DFT results

AgPS (No. 62) / PET-OMAD-S (machine-learned potential) (remark: without LO-TO splitting) / highest zone-center phonon frequency: 507 cm-1